slab model of the orthorhombic Pbcn HfO2 (001) surface (free-standing, 2 cation layers), 4.9 x 5.7 x 5.2 Å reference cell for hkl, uncovered surfaces; r2SCAN on r2SCAN+rVV10 geometries (remark: not checked against measurements; the film left that phase as it relaxed, and what it became depends on the search); surface excess energy per unit area relative to the parent crystal, averaged over both sides 1.484 J/m2; energy with respect to the bulk monoclinic (P21/c) phase 1387.9 meV per cation; size of the vacuum-level shift from one face to the other 0.00 eV
isolated slab with 8 metal-atom layers built from bulk P42/nmc ZrO2 in the (001) orientation, indexing cell: 3.6 × 3.6 × 5.2 Å, in-plane lattice: relaxed, reference area: as cut, surfaces: bare; HSE06 on r2SCAN+rVV10 geometries (remark: not checked against measurements; the film left that phase as it relaxed, and what it became depends on the search); surface excess energy per unit area relative to the parent crystal, averaged over both sides 0.884 J/m2; energy with respect to the bulk monoclinic (P21/c) phase 273.5 meV per cation; size of the vacuum-level shift from one face to the other 0.00 eV
a free-standing (111) film of 2 cation layers cut from polar orthorhombic (Pca21) Hf0.5Zr0.5O2, polar axis c, Hf and Zr in alternate planes, bare; one-shot HSE06 on r2SCAN+rVV10 orbitals and geometries (remark: not checked against measurements; includes the effect of the field from its faces' net charge); surface excess energy per unit area relative to the parent crystal, averaged over both sides 1.189 J/m2; energy with respect to the bulk monoclinic (P21/c) phase 907.9 meV per cation